DFT results

## ordered AlAs₀.₅P₀.₅ (P-4m2)
HSE results
remark: doubtful: it includes the strain energy of another functional's geometry
mixing energy relative to AlP and AlAs in the F-43m structure: 7.384 meV per atom